Relaxed structures from a DFT study of the Ta-terminated rock-salt TaN(111) / CsCl-type RuAl(110) junction

They can include metastable forms and reference structures, such as a clean host or a free molecule. Learned potentials proposed many of the starting structures, and made any amorphous part.

The stack (Al40N48Ru40Ta48), relaxed in r2SCAN under constraints:
176
Lattice="6.0919 0 0 0 16.5144 0 0 0 33" pbc="T T F"
N 1.523 0.678 6.5
N 4.569 0.678 6.5
N 0 3.43 6.5
N 3.046 3.43 6.5
N 1.523 6.182 6.5
N 4.569 6.182 6.5
N 0 8.935 6.5
N 3.046 8.935 6.5
N 1.523 11.687 6.5
N 4.569 11.687 6.5
N 0 14.44 6.5
N 3.046 14.44 6.5
Ta 0 1.625 7.767
Ta 3.046 1.625 7.767
Ta 1.523 4.377 7.767
Ta 4.569 4.377 7.767
Ta 0 7.13 7.767
Ta 3.046 7.13 7.767
Ta 1.523 9.882 7.767
Ta 4.569 9.882 7.767
Ta 0 12.635 7.767
Ta 3.046 12.635 7.767
Ta 1.523 15.387 7.767
Ta 4.569 15.387 7.767
N 1.523 2.573 9.034
N 4.569 2.573 9.034
N 0 5.325 9.034
N 3.046 5.325 9.034
N 1.523 8.077 9.034
N 4.569 8.077 9.034
N 0 10.83 9.034
N 3.046 10.83 9.034
N 1.523 13.582 9.034
N 4.569 13.582 9.034
N 0 16.335 9.034
N 3.046 16.335 9.034
Ta 1.523 0.768 10.301
Ta 4.569 0.768 10.301
Ta 0 3.52 10.301
Ta 3.046 3.52 10.301
Ta 1.523 6.272 10.301
Ta 4.569 6.272 10.301
Ta 0 9.025 10.301
Ta 3.046 9.025 10.301
Ta 1.523 11.777 10.301
Ta 4.569 11.777 10.301
Ta 0 14.53 10.301
Ta 3.046 14.53 10.301
N 0 1.715 11.568
N 3.046 1.715 11.568
N 1.523 4.467 11.568
N 4.569 4.467 11.568
N 0 7.22 11.568
N 3.046 7.22 11.568
N 1.523 9.972 11.568
N 4.569 9.972 11.568
N 0 12.725 11.568
N 3.046 12.725 11.568
N 1.523 15.477 11.568
N 4.569 15.477 11.568
Ta 1.523 2.662 12.835
Ta 4.569 2.662 12.835
Ta 0 5.415 12.835
Ta 3.046 5.415 12.835
Ta 1.523 8.167 12.835
Ta 4.569 8.167 12.835
Ta 0 10.92 12.835
Ta 3.046 10.92 12.835
Ta 1.523 13.672 12.835
Ta 4.569 13.672 12.835
Ta 0 16.424 12.835
Ta 3.046 16.424 12.835
N 1.565 0.912 14.117
N 4.611 0.912 14.117
N 0.079 3.614 14.082
N 3.125 3.614 14.082
N 1.547 6.306 14.105
N 4.593 6.306 14.105
N 3.001 9.163 14.117
N 6.047 9.163 14.117
N 1.44 11.872 14.082
N 4.486 11.872 14.082
N 3.021 14.559 14.109
N 6.067 14.559 14.109
Ta 0.071 7.31 15.283
Ta 3.117 7.31 15.283
Ta 1.449 15.573 15.281
Ta 4.495 15.573 15.281
Ta 0.069 1.822 15.376
Ta 3.115 1.822 15.376
Ta 1.677 4.519 15.373
Ta 4.723 4.519 15.373
Ta 1.448 10.076 15.376
Ta 4.494 10.076 15.376
Ta 2.883 12.772 15.376
Ta 5.929 12.772 15.376
Ru 0.711 0.433 17.441
Ru 3.757 0.433 17.441
Ru 0.791 8.691 17.444
Ru 3.836 8.691 17.444
Ru 0.396 4.558 17.508
Ru 3.442 4.558 17.508
Ru 1.116 12.813 17.508
Ru 4.162 12.813 17.508
Al 2.038 2.533 17.796
Al 5.084 2.533 17.796
Al 2.092 6.601 17.782
Al 5.138 6.601 17.782
Al 2.514 10.788 17.8
Al 5.56 10.788 17.8
Al 2.46 14.857 17.784
Al 5.506 14.857 17.784
Al 2.261 0.423 19.76
Al 5.307 0.423 19.76
Ru 0.649 2.493 19.785
Ru 3.695 2.493 19.785
Al 2.165 4.55 19.828
Al 5.211 4.55 19.828
Ru 0.672 6.606 19.777
Ru 3.718 6.606 19.777
Al 2.291 8.68 19.76
Al 5.337 8.68 19.76
Ru 0.857 10.752 19.788
Ru 3.903 10.752 19.788
Al 2.388 12.808 19.83
Al 5.433 12.808 19.83
Ru 0.834 14.863 19.778
Ru 3.88 14.863 19.778
Ru 0.748 0.419 21.887
Ru 3.794 0.419 21.887
Al 2.239 2.48 21.91
Al 5.285 2.48 21.91
Ru 0.707 4.548 21.915
Ru 3.753 4.548 21.915
Al 2.247 6.617 21.908
Al 5.293 6.617 21.908
Ru 0.759 8.677 21.886
Ru 3.804 8.677 21.886
Al 2.314 10.737 21.911
Al 5.36 10.737 21.911
Ru 0.8 12.805 21.917
Ru 3.845 12.805 21.917
Al 2.306 14.874 21.908
Al 5.352 14.874 21.908
Al 2.276 0.421 24
Al 5.322 0.421 24
Ru 0.753 2.485 24
Ru 3.799 2.485 24
Al 2.276 4.549 24
Al 5.322 4.549 24
Ru 0.753 6.614 24
Ru 3.799 6.614 24
Al 2.276 8.678 24
Al 5.322 8.678 24
Ru 0.753 10.742 24
Ru 3.799 10.742 24
Al 2.276 12.807 24
Al 5.322 12.807 24
Ru 0.753 14.871 24
Ru 3.799 14.871 24
Ru 0.753 0.421 26.106
Ru 3.799 0.421 26.106
Al 2.276 2.485 26.106
Al 5.322 2.485 26.106
Ru 0.753 4.549 26.106
Ru 3.799 4.549 26.106
Al 2.276 6.614 26.106
Al 5.322 6.614 26.106
Ru 0.753 8.678 26.106
Ru 3.799 8.678 26.106
Al 2.276 10.742 26.106
Al 5.322 10.742 26.106
Ru 0.753 12.807 26.106
Ru 3.799 12.807 26.106
Al 2.276 14.871 26.106
Al 5.322 14.871 26.106

The stack (Al40N48Ru40Ta48), relaxed in r2SCAN under constraints:
176
Lattice="6.0919 0 0 0 16.5144 0 0 0 33" pbc="T T F"
N 1.523 0.678 6.5
N 4.569 0.678 6.5
N 0 3.43 6.5
N 3.046 3.43 6.5
N 1.523 6.182 6.5
N 4.569 6.182 6.5
N 0 8.935 6.5
N 3.046 8.935 6.5
N 1.523 11.687 6.5
N 4.569 11.687 6.5
N 0 14.44 6.5
N 3.046 14.44 6.5
Ta 0 1.625 7.767
Ta 3.046 1.625 7.767
Ta 1.523 4.377 7.767
Ta 4.569 4.377 7.767
Ta 0 7.13 7.767
Ta 3.046 7.13 7.767
Ta 1.523 9.882 7.767
Ta 4.569 9.882 7.767
Ta 0 12.635 7.767
Ta 3.046 12.635 7.767
Ta 1.523 15.387 7.767
Ta 4.569 15.387 7.767
N 1.523 2.573 9.034
N 4.569 2.573 9.034
N 0 5.325 9.034
N 3.046 5.325 9.034
N 1.523 8.077 9.034
N 4.569 8.077 9.034
N 0 10.83 9.034
N 3.046 10.83 9.034
N 1.523 13.582 9.034
N 4.569 13.582 9.034
N 0 16.335 9.034
N 3.046 16.335 9.034
Ta 1.523 0.768 10.301
Ta 4.569 0.768 10.301
Ta 0 3.52 10.301
Ta 3.046 3.52 10.301
Ta 1.523 6.272 10.301
Ta 4.569 6.272 10.301
Ta 0 9.025 10.301
Ta 3.046 9.025 10.301
Ta 1.523 11.777 10.301
Ta 4.569 11.777 10.301
Ta 0 14.53 10.301
Ta 3.046 14.53 10.301
N 0 1.715 11.568
N 3.046 1.715 11.568
N 1.523 4.467 11.568
N 4.569 4.467 11.568
N 0 7.22 11.568
N 3.046 7.22 11.568
N 1.523 9.972 11.568
N 4.569 9.972 11.568
N 0 12.725 11.568
N 3.046 12.725 11.568
N 1.523 15.477 11.568
N 4.569 15.477 11.568
Ta 1.523 2.662 12.835
Ta 4.569 2.662 12.835
Ta 0 5.415 12.835
Ta 3.046 5.415 12.835
Ta 1.523 8.167 12.835
Ta 4.569 8.167 12.835
Ta 0 10.92 12.835
Ta 3.046 10.92 12.835
Ta 1.523 13.672 12.835
Ta 4.569 13.672 12.835
Ta 0 16.424 12.835
Ta 3.046 16.424 12.835
N 1.522 0.801 14.037
N 4.568 0.801 14.037
N 0 14.689 14.032
N 3.045 14.689 14.032
N 0 3.566 14.134
N 3.046 3.566 14.134
N 3.045 9.178 14.083
N 6.091 9.178 14.083
N 1.523 11.824 14.082
N 4.569 11.824 14.082
N 1.522 6.236 14.181
N 4.568 6.236 14.181
Ta 3.044 12.877 15.201
Ta 6.09 12.877 15.201
Ta 3.043 7.319 15.278
Ta 6.089 7.319 15.279
Ta 3.044 1.672 15.36
Ta 6.09 1.672 15.36
Ta 1.519 10.136 15.372
Ta 4.565 10.136 15.372
Ta 1.522 15.494 15.383
Ta 4.568 15.494 15.383
Ta 1.521 4.38 15.494
Ta 4.566 4.38 15.494
Ru 0 10.699 17.435
Ru 3.046 10.7 17.435
Ru 0 6.441 17.549
Ru 3.046 6.44 17.548
Ru 0 15.005 17.479
Ru 3.046 15.005 17.479
Ru 0.002 2.733 17.577
Ru 3.048 2.734 17.577
Al 1.522 12.863 17.634
Al 4.568 12.863 17.634
Al 1.524 0.609 17.733
Al 4.569 0.609 17.733
Al 1.524 8.55 17.691
Al 4.57 8.55 17.691
Al 1.524 4.596 18.161
Al 4.571 4.596 18.161
Ru 0.001 0.472 19.74
Ru 3.047 0.472 19.74
Ru 0.001 8.723 19.718
Ru 3.047 8.723 19.718
Al 1.523 10.785 19.735
Al 4.569 10.785 19.735
Ru 0 12.851 19.686
Ru 3.046 12.851 19.686
Al 1.524 6.7 19.842
Al 4.57 6.7 19.842
Al 1.523 14.917 19.764
Al 4.569 14.917 19.764
Al 1.524 2.502 19.859
Al 4.57 2.502 19.859
Ru 0.001 4.601 20.043
Ru 3.047 4.601 20.043
Al 1.524 0.445 21.899
Al 4.57 0.445 21.899
Ru 0.001 2.505 21.944
Ru 3.047 2.505 21.944
Ru 0.001 6.694 21.939
Ru 3.047 6.694 21.939
Al 1.524 8.75 21.887
Al 4.57 8.75 21.887
Ru 0 10.797 21.88
Ru 3.046 10.797 21.88
Al 1.524 12.851 21.865
Al 4.569 12.851 21.865
Ru 0.001 14.908 21.893
Ru 3.047 14.908 21.893
Al 1.524 4.599 22.05
Al 4.57 4.599 22.05
Ru 0.001 0.469 24.018
Ru 3.047 0.469 24.018
Al 1.524 2.533 24.018
Al 4.57 2.533 24.018
Ru 0.001 4.597 24.018
Ru 3.047 4.597 24.018
Al 1.524 6.662 24.018
Al 4.57 6.662 24.018
Ru 0.001 8.726 24.018
Ru 3.047 8.726 24.018
Al 1.524 10.79 24.018
Al 4.57 10.79 24.018
Ru 0.001 12.854 24.018
Ru 3.047 12.854 24.018
Al 1.524 14.919 24.018
Al 4.57 14.919 24.018
Al 1.524 0.469 26.124
Al 4.57 0.469 26.124
Ru 0.001 2.533 26.124
Ru 3.047 2.533 26.124
Al 1.524 4.597 26.124
Al 4.57 4.597 26.124
Ru 0.001 6.662 26.124
Ru 3.047 6.662 26.124
Al 1.524 8.726 26.124
Al 4.57 8.726 26.124
Ru 0.001 10.79 26.124
Ru 3.047 10.79 26.124
Al 1.524 12.854 26.124
Al 4.57 12.854 26.124
Ru 0.001 14.919 26.124
Ru 3.047 14.919 26.124

The stack (Al39N48Ru39Ta48), relaxed in r2SCAN under constraints:
174
Lattice="6.0919 0 0 0 16.5144 0 0 0 33" pbc="T T F"
N 1.523 0.678 6.5
N 4.569 0.678 6.5
N 0 3.43 6.5
N 3.046 3.43 6.5
N 1.523 6.182 6.5
N 4.569 6.182 6.5
N 0 8.935 6.5
N 3.046 8.935 6.5
N 1.523 11.687 6.5
N 4.569 11.687 6.5
N 0 14.44 6.5
N 3.046 14.44 6.5
Ta 0 1.625 7.767
Ta 3.046 1.625 7.767
Ta 1.523 4.377 7.767
Ta 4.569 4.377 7.767
Ta 0 7.13 7.767
Ta 3.046 7.13 7.767
Ta 1.523 9.882 7.767
Ta 4.569 9.882 7.767
Ta 0 12.635 7.767
Ta 3.046 12.635 7.767
Ta 1.523 15.387 7.767
Ta 4.569 15.387 7.767
N 1.523 2.573 9.034
N 4.569 2.573 9.034
N 0 5.325 9.034
N 3.046 5.325 9.034
N 1.523 8.077 9.034
N 4.569 8.077 9.034
N 0 10.83 9.034
N 3.046 10.83 9.034
N 1.523 13.582 9.034
N 4.569 13.582 9.034
N 0 16.335 9.034
N 3.046 16.335 9.034
Ta 1.523 0.768 10.301
Ta 4.569 0.768 10.301
Ta 0 3.52 10.301
Ta 3.046 3.52 10.301
Ta 1.523 6.272 10.301
Ta 4.569 6.272 10.301
Ta 0 9.025 10.301
Ta 3.046 9.025 10.301
Ta 1.523 11.777 10.301
Ta 4.569 11.777 10.301
Ta 0 14.53 10.301
Ta 3.046 14.53 10.301
N 0 1.715 11.568
N 3.046 1.715 11.568
N 1.523 4.467 11.568
N 4.569 4.467 11.568
N 0 7.22 11.568
N 3.046 7.22 11.568
N 1.523 9.972 11.568
N 4.569 9.972 11.568
N 0 12.725 11.568
N 3.046 12.725 11.568
N 1.523 15.477 11.568
N 4.569 15.477 11.568
Ta 1.523 2.662 12.835
Ta 4.569 2.662 12.835
Ta 0 5.415 12.835
Ta 3.046 5.415 12.835
Ta 1.523 8.167 12.835
Ta 4.569 8.167 12.835
Ta 0 10.92 12.835
Ta 3.046 10.92 12.835
Ta 1.523 13.672 12.835
Ta 4.569 13.672 12.835
Ta 0 16.424 12.835
Ta 3.046 16.424 12.835
N 1.522 0.896 14.132
N 4.569 0.879 14.141
N 1.521 6.458 14.081
N 4.568 6.46 14.08
N 3.045 9.135 14.077
N 6.09 9.135 14.077
N 1.523 11.783 14.058
N 4.569 11.794 14.065
N 3.068 14.644 14.054
N 6.07 14.643 14.054
N 0.001 3.411 14.168
N 3.043 3.409 14.169
Ta 1.52 4.581 15.147
Ta 4.565 4.571 15.157
Ta 3.044 7.324 15.342
Ta 6.089 7.324 15.343
Ta 0.007 12.784 15.252
Ta 3.038 12.783 15.251
Ta 1.521 15.473 15.298
Ta 1.519 10.033 15.386
Ta 4.564 10.039 15.386
Ta 4.567 15.48 15.42
Ta 3.061 1.638 15.575
Ta 6.071 1.64 15.574
Ru 3.061 5.744 17.327
Ru 6.076 5.745 17.327
Ru 3.061 14.479 17.42
Ru 6.073 14.477 17.42
Ru 4.567 0.359 17.541
Ru 3.045 10.104 17.46
Ru 6.091 10.104 17.46
Al 4.569 3.441 17.648
Al 1.522 12.264 17.613
Al 4.568 12.269 17.612
Al 1.519 0.129 17.705
Al 1.523 3.593 17.683
Al 1.522 7.96 17.651
Al 4.567 7.971 17.651
Al 1.522 5.903 19.62
Al 4.568 5.911 19.62
Ru 3.045 7.985 19.637
Ru 6.091 7.985 19.637
Ru -0.001 12.177 19.617
Ru 3.044 12.177 19.618
Ru 3.054 3.832 19.674
Ru 6.082 3.832 19.675
Al 1.522 10.082 19.691
Al 4.568 10.083 19.692
Al 1.522 14.246 19.671
Al 4.568 14.242 19.655
Ru 3.048 16.314 19.691
Ru 6.087 16.314 19.693
Al 4.568 1.8 19.842
Al 1.522 1.829 19.888
Al 1.522 3.892 21.813
Al 4.568 3.891 21.816
Ru 3.046 5.943 21.768
Ru 6.091 5.943 21.767
Al 1.522 8.005 21.78
Al 4.568 8.008 21.78
Ru 0.001 10.079 21.778
Ru 3.043 10.079 21.778
Al 4.568 12.145 21.775
Al 1.522 12.152 21.772
Ru 3.05 14.214 21.78
Ru 6.085 14.214 21.78
Al 1.522 16.264 21.831
Al 4.568 16.265 21.823
Ru 3.048 1.821 21.858
Ru 6.087 1.821 21.858
Al 1.522 1.823 23.893
Al 4.568 1.823 23.893
Ru 3.045 3.888 23.893
Ru 6.091 3.888 23.893
Al 1.522 5.952 23.893
Al 4.568 5.952 23.893
Ru 3.045 8.016 23.893
Ru 6.091 8.016 23.893
Al 1.522 10.08 23.893
Al 4.568 10.08 23.893
Ru 3.045 12.145 23.893
Ru 6.091 12.145 23.893
Al 1.522 14.209 23.893
Al 4.568 14.209 23.893
Ru 3.045 16.273 23.893
Ru 6.091 16.273 23.893
Ru 3.045 1.823 25.999
Ru 6.091 1.823 25.999
Al 1.522 3.888 25.999
Al 4.568 3.888 25.999
Ru 3.045 5.952 25.999
Ru 6.091 5.952 25.999
Al 1.522 8.016 25.999
Al 4.568 8.016 25.999
Ru 3.045 10.08 25.999
Ru 6.091 10.08 25.999
Al 1.522 12.145 25.999
Al 4.568 12.145 25.999
Ru 3.045 14.209 25.999
Ru 6.091 14.209 25.999
Al 1.522 16.273 25.999
Al 4.568 16.273 25.999
